Computed values

* hydrogen-passivated Si(100)-2×1 surface with one hydrogen atom on each dimer atom, etch step H2O2(g) → H2O (near the surface, with no covalent bond to it) + O (on a further Si and its neighbour Si), with the surface's Si-Si parted (the first reaction of H2O2 near the Si-Si dimer bond of (*Si)2(*SiH)SiH; biaxially strained by +2%), cell area 1.23 nm²: RPBE//r2SCAN+rVV10 (remark: r2SCAN+rVV10 missed its lab check on barriers; another bond may react more easily) activation barrier (from the adsorbed state) 0.88 eV, transition-state energy (relative to the separated reactants) 0.99 eV, reverse barrier 4.97 eV, overall barrier (largest rise from any state to a later one) 0.99 eV
* aminated monoclinic HfO2(001), with 3.8 bridging NH2 and 3.8 bridging OH per nm², reaction SiMe3(NMe2) → SiMe3* + NMe2* (SiMe3(NMe2) = (dimethylamino)trimethylsilane), 1.06 nm² cell: r2SCAN+rVV10 (remark: this method missed its lab check on barriers; the slab has a lower form) activation barrier (from the adsorbed state) 0.98 eV, transition-state energy (relative to the separated reactants) 0.25 eV